Q: What does rev-vdW-DF2 give for SiH3 adsorbed on Si-terminated MnP-type RhSi(011) (axes b < a < c) precovered with 12.6 Si per nm² (in-plane cell area 1.58 nm²) (remark: the search may have missed a lower arrangement of the layer)?
A: The net Bader charge on the adsorbate is 0.09 e, the work function change on adsorption is -0.07 eV and the highest harmonic wavenumber of the adsorbate is 2153 cm-1.

Task: estimate the r²SCAN+rVV10 result for Si2H6 adsorbed on bare rutile TiO2(110) (coverage 0.87 per nm², intact) (remark: at best metastable, as a reacted form is lower in r2SCAN+rVV10; some Bader basins are ill defined).
Answer: net Bader charge on the adsorbate 0.07 e

Task: estimate the rev-vdW-DF2 result for CH3CH(CH3)OH adsorbed on Ir(111) precovered with 1.9 (Cp) per nm² (1.61 nm² cell) (remark: the layer has a lower arrangement that the search missed).
Answer: net Bader charge on the adsorbate 0.03 e, work function change on adsorption -0.24 eV and highest harmonic wavenumber of the adsorbate 3418 cm-1

Task: estimate the rev-vdW-DF2 result for atomic oxygen adsorbed on the Al-terminated (100) surface of RuAl with 11.2 preadsorbed CO per nm² (in-plane cell area 1.07 nm²) (remark: the layer rearranges into a higher form than its reference, and a lower one may exist).
Answer: net Bader charge on the adsorbate -1.48 e, work function change on adsorption -0.04 eV and highest harmonic wavenumber of the adsorbate 510 cm-1

Q: What does rev-vdW-DF2 give for CH2OH_ad on the rhodium (111) facet already bearing Cp ligands at a surface density of 1.9 nm⁻² (in-plane cell area 1.57 nm²)?
A: The net Bader charge on the adsorbate is -0.15 e, the work function change on adsorption is -0.09 eV and the highest harmonic wavenumber of the adsorbate is 3441 cm-1.

Task: estimate the rev-vdW-DF2 result for CH3CH2OH adsorbed on Ru(0001) precovered with 1.3 hfac per nm² (1.59 nm² cell, hfac: hexafluoroacetylacetonate).
Answer: net Bader charge on the adsorbate 0.11 e, work function change on adsorption -0.33 eV and highest harmonic wavenumber of the adsorbate 3080 cm-1

Q: What does r²SCAN+rVV10 give for BCl3 adsorbed at a fluorinated α-Al2O3(1-102) surface carrying 8.2 singly coordinated and 8.2 bridging F atoms per nm² (coverage 0.82 × 10¹⁴ cm⁻², molecular state) (remark: the surface is metastable, as it has a lower form; a bond of the surface opens)?
A: The net Bader charge on the adsorbate is 0.08 e and the vacuum level shift on adsorption is -1.97 eV.

Q: What does rev-vdW-DF2 give for atomic H adsorbed on Ni/Si-terminated NiSi(111) precovered with 1.3 iPr-amd per nm² (1.54 nm² cell, iPr-amd: N,N'-diisopropylacetamidinate)?
A: The net Bader charge on the adsorbate is -0.64 e, the work function change on adsorption is 0.00 eV and the highest harmonic wavenumber of the adsorbate is 2018 cm-1.

Task: estimate the rev-vdW-DF2 result for P(CH3)2 adsorbed on Al/Cu-terminated θ-CuAl2(101).
Answer: net Bader charge on the adsorbate -0.46 e, work function change on adsorption (one adsorbate per 1.41 nm²) -0.52 eV and highest harmonic wavenumber of the adsorbate 3019 cm-1

Q: What does r²SCAN+rVV10 give for hexafluorobutadiene adsorbed on bare GaAs(110) (coverage 0.74 × 10¹⁴ cm⁻², molecular state)?
A: The net Bader charge on the adsorbate is -0.89 e and the vacuum level shift on adsorption is 0.46 eV.

Q: What does r²SCAN+rVV10 give for B2H6 on Si(111) terminated by one Cl atom per surface Si atom (coverage 0.87 × 10¹⁴ cm⁻², molecular state)?
A: The net Bader charge on the adsorbate is 0.00 e and the vacuum level shift on adsorption is 0.01 eV.

Q: What does rev-vdW-DF2 give for CH3CH2I adsorbed on Mo(110) precovered with 10.7 F per nm² (1.12 nm² cell) (remark: the layer has a lower arrangement that the search missed)?
A: The net Bader charge on the adsorbate is 0.17 e, the work function change on adsorption is -1.10 eV and the highest harmonic wavenumber of the adsorbate is 3093 cm-1.

Q: What does rev-vdW-DF2 give for AlH(CH3)2 adsorbed on Al/Co-terminated CoAl(110) precovered with 6.6 CH3 per nm² (0.91 nm² cell) (remark: the layer rearranges into a higher form than its reference, and a lower one may exist)?
A: The net Bader charge on the adsorbate is 0.16 e, the work function change on adsorption is 0.23 eV and the highest harmonic wavenumber of the adsorbate is 2999 cm-1.

Q: What does rev-vdW-DF2 give for Co(iPr-dad)2 adsorbed on Si-terminated CoSi2(111) precovered with 6.1 H per nm² (1.49 nm² cell, iPr-dad: 1,4-diisopropyl-1,4-diazabutadiene)?
A: The net Bader charge on the adsorbate is 0.11 e, the work function change on adsorption is -0.93 eV and the highest harmonic wavenumber of the adsorbate is 3087 cm-1.

Task: estimate the rev-vdW-DF2 result for Sc(Me-amd)Cp2 adsorbed on Al/Sc-terminated Al3Sc(111) precovered with 6.9 CH3 per nm² (2.03 nm² cell, Me-amd: N,N'-dimethylacetamidinate).
Answer: net Bader charge on the adsorbate -0.03 e, work function change on adsorption 0.00 eV and highest harmonic wavenumber of the adsorbate 3149 cm-1

Q: What does rev-vdW-DF2 give for PtCp adsorbed on Pt(111)?
A: The net Bader charge on the adsorbate is 0.40 e, the work function change on adsorption (one adsorbate per 1.29 nm²) is -1.32 eV and the highest harmonic wavenumber of the adsorbate is 3166 cm-1.

Q: What does rev-vdW-DF2 give for AlH(CH3) adsorbed on Al-terminated γ-TiAl(110) precovered with 4.4 N(CH3)2 per nm² (in-plane cell area 1.37 nm²) (remark: the layer rearranges into a higher form than its reference, and a lower one may exist)?
A: The net Bader charge on the adsorbate is -0.15 e, the work function change on adsorption is 0.00 eV and the highest harmonic wavenumber of the adsorbate is 2988 cm-1.

Q: What does r²SCAN+rVV10 give for HI adsorbed on bare monoclinic HfO2(-111) (coverage 0.76 per nm², intact) (remark: at best metastable, as a reacted form is lower in r2SCAN+rVV10)?
A: The net Bader charge on the adsorbate is 0.04 e and the vacuum level shift on adsorption is -0.27 eV.

Task: estimate the rev-vdW-DF2 result for atomic H adsorbed on Al-terminated Al3Ta(110) precovered with 8.6 Cl per nm² (1.4 nm² cell) (remark: the surface itself rearranges; the layer rearranges into a lower form than its reference; the layer has a lower arrangement that the search missed; may include a further rebuilding of the surface).
Answer: net Bader charge on the adsorbate -0.76 e, work function change on adsorption -0.09 eV and highest harmonic wavenumber of the adsorbate 1592 cm-1

Q: What does rev-vdW-DF2 give for atomic H adsorbed on Si-terminated C54-TiSi2(111) precovered with 13.2 H per nm² (in-plane cell area 1.82 nm²) (remark: the surface itself rearranges; the layer rearranges into a lower form than its reference; the layer has a lower arrangement that the search missed; the search may have missed a lower arrangement of the layer; may include a further rebuilding of the surface)?
A: The net Bader charge on the adsorbate is -0.63 e, the work function change on adsorption is 0.07 eV and the highest harmonic wavenumber of the adsorbate is 1988 cm-1.

Task: estimate the r²SCAN+rVV10 result for EtNH2 adsorbed on bare monoclinic ZrO2(-111) (coverage 0.75 × 10¹⁴ cm⁻², molecular state).
Answer: net Bader charge on the adsorbate 0.07 e and vacuum level shift on adsorption -0.58 eV

Task: estimate the r²SCAN+rVV10 result for Ta(NMe2)5 adsorbed on GaN(0001), with NH2 on three in four of the top Ga atoms and NH3 on the rest (coverage 0.95 × 10¹⁴ cm⁻², molecular state) (remark: the slab has an unscreened polarization field).
Answer: net Bader charge on the adsorbate -0.01 e and vacuum level shift on adsorption -0.31 eV

Task: estimate the rev-vdW-DF2 result for AlCl adsorbed on Al/Rh-terminated RhAl(110) precovered with 5.9 Al(CH3) per nm² (1.01 nm² cell).
Answer: net Bader charge on the adsorbate 0.89 e, work function change on adsorption 0.10 eV and highest harmonic wavenumber of the adsorbate 475 cm-1

Q: What does rev-vdW-DF2 give for TaCp(CO)3 adsorbed on N-terminated ε-TaN(10-11) (remark: some starts fell apart, so it may be short-lived)?
A: The net Bader charge on the adsorbate is -3.09 e, the work function change on adsorption (one adsorbate per 1.96 nm²) is -0.03 eV and the highest harmonic wavenumber of the adsorbate is 3163 cm-1.